Simulation summary

crystal, space group, system, theory, remark, result
2H-VSe2, -, -, rVV10, -, spin polarisation near the Fermi level -46.45 %; largest on-site spin moment 0.937 Bohr magnetons
Ag4Ni, C2/m, -, DFT-PBEsol, doubtful, spin polarisation near the Fermi level -6.66 %; largest on-site spin moment 0.076 Bohr magnetons
Hf3V3C5N, P4/mmm, -, DFT-HSE06, doubtful, spin polarisation near the Fermi level 47.96 %
CoCu2In2, P3m1, pressure: 4 GPa, DFT-PBEsol, doubtful, spin polarisation near the Fermi level -13.35 %; largest on-site spin moment 0.274 Bohr magnetons
CoNi7, Fm-3m, -, DFT-HSE06, -, spin polarisation near the Fermi level -47.83 %; polycrystalline shear modulus in the Voigt-Reuss-Hill approximation 88.52 GPa; Hill Young's modulus E_H 215.9 GPa; elastic tensor component C11 161.3 GPa; elastic tensor component C12 112.0 GPa; elastic tensor component C44 192.5 GPa
LaTi2InC, P4/mmm, -, DFT-r2SCAN, -, spin polarisation near the Fermi level 40.98 %; largest on-site spin moment 0.678 Bohr magnetons
Ni2AuSi, P4/mmm, in the unit cell of Ni2AuGa, HISS, -, spin polarisation near the Fermi level 17.73 %
LaNi2, Fd-3m, in the unit cell of LaRh2, DFT-HSE06, -, spin polarisation near the Fermi level 2.30 %; largest on-site spin moment 0.659 Bohr magnetons